Calculated properties

formula	symmetry	functional	remark	alloy formation enthalpy from the Amm2 parent compounds Ti3MoCo2Si3 and Ti3MoCo2Ge3 [meV per atom]
Co2GeMoSi2Ti3	Pm	DFT (PBEsol)	doubtful: the cell and its end members may not have kept one structure	-17.52